triclinic BaAg2ZrBr8 (P-1) / r²SCAN+rVV10 shifted to the HSE06 gap / onset of direct absorption at 1 per μm 2.81 eV / calculated onset above band gap 0.09 eV / onset of direct absorption at 10 per μm 3.72 eV / direct absorption at 589 nm 0.00 per μm / efficiency of an ideal solar cell 0.5 μm thick by direct absorption 6.5 %
orthorhombic Ba5Cu2S6 (Pbam) / r²SCAN+rVV10 shifted to the HSE06 gap / refractive index at long wavelengths 2.24 / electronic permittivity 5.01 / refractive index at 589 nm 2.39 / birefringence at long wavelengths 0.064 / birefringence at 589 nm 0.079 / onset of direct absorption at 1 per μm 2.36 eV
rhombohedral HgHfS2 (R3m) / r²SCAN+rVV10 / mean electron effective mass 0.40 m_e
orthorhombic Mg2Au8Sn (Immm) / DFT-r2SCAN / plasma frequency 5.73 eV / rms Fermi velocity 8.97 ×10⁵ m/s / resistivity times mean free path 14.2 ×10⁻¹⁶ Ω m² / lowest plasma frequency 4.75 eV / highest plasma frequency 6.21 eV / resistivity times mean free path along best axis 12.4 ×10⁻¹⁶ Ω m²
triclinic KTlCuBr4 (P-1) / r²SCAN+U+rVV10 / mean spins with what they induce (Cu) 1 μB
Mg4NiSb (Immm) / DFT-r2SCAN / plasma frequency 3.85 eV / rms Fermi velocity 5.42 ×10⁵ m/s / resistivity times mean free path 18.9 ×10⁻¹⁶ Ω m² / lowest plasma frequency 2.97 eV / highest plasma frequency 4.40 eV / resistivity times mean free path along best axis 15.4 ×10⁻¹⁶ Ω m²
trigonal NaLiSiF6 (P312) / DFT-r2SCAN / volume 11.1 Å³/atom
cubic Mg6HfO8 (Fm-3m) / DFT-r2SCAN / distance to the next valence band 0.00 eV
hexagonal MnRuIr6 (P-6m2), 99Ru Mössbauer resonance / DFT-r2SCAN / isomer shift against Ru metal (Ru) -0.14 mm/s / quadrupole coupling (Ru) 0.04 mm/s / field gradient Vzz (Ru) 0.50 ×10²¹ V/m² / field gradient's asymmetry (Ru) 0.19
monoclinic MnGa2Br6Cl2 (C2/m) / DFT-HSE06 / calculated band gap 4.23 eV
orthorhombic ErRhSi (Pnma) / DFT-r2SCAN / states at the Fermi level 0.39 per eV per atom
monoclinic C7H12AlBCl6N2 (P2_1) / r²SCAN+rVV10 / formation energy -0.55 eV/atom
Zr3Ir2Zn (P4/mmm) / DFT-r2SCAN / mean Bader charge (Zr) 1.54 e / mean Bader charge (Ir) -1.83 e / mean Bader charge (Zn) -0.96 e
triclinic C17H14ClNO5 (P-1) / r²SCAN+rVV10 shifted to the HSE06 gap / refractive index at long wavelengths 1.74 / electronic permittivity 3.03 / refractive index at 589 nm 1.79 / birefringence at long wavelengths 0.320 / birefringence at 589 nm 0.359 / Abbe number 21
orthorhombic Li2Ca3N6 (Pmma) / DFT-r2SCAN / states at the Fermi level 0.26 per eV per atom
hexagonal Mg10Zn3In3 (P-62m) / DFT-r2SCAN / plasma frequency 4.69 eV / rms Fermi velocity 7.18 ×10⁵ m/s / resistivity times mean free path 17.2 ×10⁻¹⁶ Ω m² / lowest plasma frequency 4.64 eV / highest plasma frequency 4.72 eV / resistivity times mean free path along best axis 16.7 ×10⁻¹⁶ Ω m²
Sr2RhZn (Amm2) / DFT-r2SCAN / colour CIELAB (L*) 77 / colour CIELAB (a*) -2 / colour CIELAB (b*) 2 / colour CIELAB (C*) 3
hexagonal YNiSn (P-62m) / DFT-r2SCAN / states at the Fermi level per eV per atom of its element (Y 4d) 0.38 / states at the Fermi level per eV per atom of its element (Ni 3d) 0.31 / states at the Fermi level per eV per atom of its element (Sn 5s) 0.023 / states at the Fermi level per eV per atom of its element (Sn 5p) 0.18
orthorhombic CaAu4Si2 (Cmmm) / DFT-r2SCAN / reflectance (450 nm) 51 % / reflectance (550 nm) 47 % / reflectance (633 nm) 56 % / reflectance (650 nm) 55 %
rhombohedral Am7O12 (R-3) / DFT-r2SCAN / nearest neighbours (Am–O) 2.22 Å
trigonal Pt3Zn2Ga (P-3m1) / DFT-r2SCAN / quadrupole coupling size (Ga) 4.28 MHz / highest NQR line (Ga) 2.14 MHz
orthorhombic Sc4GaBiO (Cmcm) / DFT-r2SCAN / electrons per atom (filled shells, Sc 3d) 1.8 / band centre from the Fermi level (filled shells, Sc 3d) -2.17 eV / electrons per atom (filled shells, Ga 4s) 1.3 / band centre from the Fermi level (filled shells, Ga 4s) -6.50 eV / electrons per atom (filled shells, Ga 4p) 2.9 / band centre from the Fermi level (filled shells, Ga 4p) -1.77 eV
orthorhombic Li5ScCl8 (Cmmm) / DFT-r2SCAN / electrons per atom (filled shells, Sc 3d) 1.5 / electrons per atom (filled shells, Cl 3p) 5.6 / band centre from the valence band top (filled shells, Cl 3p) -1.30 eV
monoclinic Ni2RhSn (C2/m) / DFT-r2SCAN / plasma frequency 4.10 eV / rms Fermi velocity 3.39 ×10⁵ m/s / resistivity times mean free path 12.8 ×10⁻¹⁶ Ω m² / lowest plasma frequency 3.42 eV / highest plasma frequency 4.91 eV / resistivity times mean free path along best axis 9.66 ×10⁻¹⁶ Ω m²
monoclinic Ca3TaNb2N6 (C2/m) / DFT-r2SCAN / volume 12.1 Å³/atom
tetragonal FeNiIr4Ga2 (P4/mmm) / DFT-r2SCAN / plasma frequency 4.49 eV / rms Fermi velocity 3.99 ×10⁵ m/s / resistivity times mean free path 14.2 ×10⁻¹⁶ Ω m² / lowest plasma frequency 4.30 eV / highest plasma frequency 4.59 eV / resistivity times mean free path along best axis 13.3 ×10⁻¹⁶ Ω m²
monoclinic SnIrS3 (P2_1/m) / r²SCAN+rVV10 / permittivity at 633 nm (ε1) 10 / permittivity at 633 nm (ε2) 16
monoclinic K2RhH2F8 (P2_1/c) / DFT-r2SCAN / volume 14.0 Å³/atom
rhombohedral Ca2Ag9In (R-3m) / DFT-r2SCAN / absorption of a small sphere in water (400 to 700 nm) 30 μm²/μm³ / absorption of a small sphere in water (700 to 1350 nm) 2.6 μm²/μm³
ZnNiF4 (P-1) / r²SCAN+U / shear modulus 34.7 GPa / Young's modulus 92.1 GPa / Poisson ratio 0.33 / density 4.92 g/cm³ / hydrostatic bulk modulus 81.3 GPa / universal anisotropy index 0.78
triclinic NaLi2TiCl6 (P1) / r²SCAN+U shifted to the HSE06 gap / refractive index at long wavelengths 1.76 / electronic permittivity 3.09 / refractive index at 589 nm 1.80 / birefringence at long wavelengths 0.024 / birefringence at 589 nm 0.029 / onset of direct absorption at 1 per μm 2.91 eV
CsZnCrCl6 (P312) / r²SCAN+U+rVV10 / volume 29.0 Å³/atom